DFT results

At the HSE level, magnesium substituting for hafnium (Mg(Hf)) in monoclinic hafnium dioxide (net spin moment: 2 μB for charge +2, 1 μB for charge +1) (remark: the same atoms are lower as another defect; such values missed their lab check) shows an effective vibrational energy ħΩ of the charge +2 state along the +2/+1 configuration coordinate of 24 meV, an energy released on relaxing charge state +1 from the equilibrium geometry of charge state +2 to its own of 1.24 eV, a Huang–Rhys factor for lattice relaxation after the charge-state change +2 → +1, evaluated in charge state +1 of 37, an effective vibrational energy ħΩ of the charge +1 state along the +2/+1 configuration coordinate of 29 meV and an emission FWHM at 0 K for electron capture in charge state +2 of 0.54 eV.